Calculated properties

| compound | functional | remark | result |
|---|---|---|---|
| gas-phase reaction Ru2Cl8 → 2 RuCl4 | r2SCAN+rVV10//PBE0-D3(BJ) | not checked against measurements; a ground state's spin is unsure | enthalpy change of dissociation at 298 K 117.8 kJ/mol |
| gas-phase reaction [MoF4]2 → 2 MoF4 | ωB97M-V//PBE0-D3(BJ) in PySCF | not checked against measurements; a ground state's spin is unsure | Δ_dissH(298 K) 99.7 kJ/mol |
| the gas-phase reaction [CoCl2]2 → 2 CoCl2 | r2SCAN-D4//PBE0-D3(BJ) | not checked against measurements; a ground state's spin is unsure | Δ_dissH(298 K) 126.3 kJ/mol |
| gas-phase reaction [W(OH)5]2 → 2 W(OH)5 | r2SCAN-D4//PBE0-D3(BJ) | not checked against measurements; a ground state's spin is unsure | Δ_dissH(298 K) 102.6 kJ/mol |
| gas-phase reaction [GeMe2]2 → 2 GeMe2 | r2SCAN-D4//PBE0-D3(BJ) | not checked against measurements; a structure keeps a stray imaginary mode | Δ_dissH(298 K) 177.8 kJ/mol |
| gas-phase reaction [Hf(SH)4]2 → 2 Hf(SH)4 | ωB97M(2)//PBE0-D3(BJ) | not checked against measurements | Δ_dissH(298 K) 151.9 kJ/mol |
| gas-phase reaction [Ti(CF3)4]2 → 2 Ti(CF3)4 | PBE0-D3(BJ) | not checked against measurements; the functionals disagree widely; a species has a lower, rearranged form | Δ_dissH(298 K) 132.5 kJ/mol; ΔS of reaction at T = 298 K and p = 1 bar 349 J/(mol K) |
| gas-phase reaction [BCl2(OEt)]2 → 2 BCl2(OEt) | r2SCAN-D4//PBE0-D3(BJ) | not checked against measurements | Δ_dissH(298 K) 34.7 kJ/mol |